When the phenacite-type trigermanium tetranitride(10$\bar{1}$0) surface (13.9 Å thick film) is calculated with HSE06, the valence band maximum below the vacuum level is 7.75 eV.